Computed values

Tetrakis(dimethylamido)hafnium adsorbed on a full inhibitor layer of methanesulfonic acid (bound by MeSO3H → CH3SO3* + ½ H2; 6.1 per nm²) on bare W(110) surface (lateral cell area: 1.48 nm²) was studied in r2SCAN+rVV10, where its shortest H–O distance between the molecule and an inhibitor (H in the molecule, O in the inhibitor) equals 2.38 angstrom, its precursor Hf height relative to the top of the undisturbed layer (highest heavy atom) equals 3.8 angstrom and its net QTAIM (Bader) charge of the adsorbed species equals 0.03 e.

Within r2SCAN+rVV10, (cyclopentadienyl)tris(dimethylamido)hafnium adsorbed on a full inhibitor layer of butylphosphonic acid (bound by BuPO3H2 + OH* → PC4H10O3* + H2O; 3.4 per nm²) on a-SiO2 with a surface OH coverage of 4.1 per nm² (lateral cell area: 1.45 nm²) (remark: one patch of a glass that a learned potential made; the slab has a lower form) is found to have a shortest H–O distance between the molecule and an inhibitor (H in the molecule, O in the inhibitor) of 2.38 angstrom, a precursor Hf height relative to the top of the undisturbed layer (highest heavy atom) of 0.5 angstrom and a net QTAIM (Bader) charge of the adsorbed species of 0.01 e.

Within r2SCAN+rVV10, (2,4-dimethylpentadienyl)(ethylcyclopentadienyl)ruthenium adsorbed on a full inhibitor layer of acetic acid (bound by AcOH + NH2* → C2H3O2* + NH3; 4.3 per nm²), less one molecule per cell, on a-Si3N4 with an areal density of 4.3 per nm² for NH2 and 4.3 per nm² for NH (lateral cell area: 1.16 nm²) (remark: one patch of a glass that a learned potential made; the slab has a lower form) is found to have a shortest H–O distance between the molecule and an inhibitor (H in the molecule, O in the inhibitor) of 2.52 angstrom, a precursor Ru height relative to the top of the undisturbed layer (highest heavy atom) of 1.2 angstrom and a net QTAIM (Bader) charge of the adsorbed species of 0.02 e.

Bis(ethylcyclopentadienyl)ruthenium adsorbed on a full inhibitor layer of butanal (bound by butanal → C4H7O* + ½ H2; 3.8 per nm²), less one molecule per cell, on bare Ru(0001) surface (lateral cell area: 1.57 nm²) was studied in r2SCAN+rVV10 (remark: the inhibitors move aside, over an unknown barrier), where its shortest H–O distance between the molecule and an inhibitor (H in the molecule, O in the inhibitor) equals 2.21 angstrom, its precursor Ru height relative to the top of the undisturbed layer (highest heavy atom) equals 1.0 angstrom and its net QTAIM (Bader) charge of the adsorbed species equals -0.01 e.